Calculated properties

PBEsol predicts that a Nb cluster with 4 atoms on θ-TaN(0001), the next N sites being fully occupied by NH (minimum-energy surface-parallel geometry) (remark: an idealized termination) has a smallest Nb-Nb separation within the cluster of 2.36 angstrom, a closest contact with a surface N atom of 2.09 angstrom, a Bader charge transfer from the cluster to the support (positive when the cluster loses electrons) of 1.96 e, a m_s of the cluster (Hirshfeld, net) of 0.8 μ_B and an E_adh, frozen free-cluster reference (positive = bound) of 4.63 eV.
r²SCAN+rVV10 predicts that a supported Nb5 cluster on the bare (10-10) facet of ZnO in the wurtzite (B4) structure (minimum-energy surface-parallel geometry) (remark: the flat form isn't level) has a smallest Nb-Nb separation within the cluster of 2.38 angstrom, a closest contact with a surface O atom of 1.95 angstrom, a Bader charge transfer from the cluster to the support (positive when the cluster loses electrons) of 2.48 e, a m_s of the cluster (Hirshfeld, net) of 2.3 μ_B and an E_adh, frozen free-cluster reference (positive = bound) of 12.34 eV.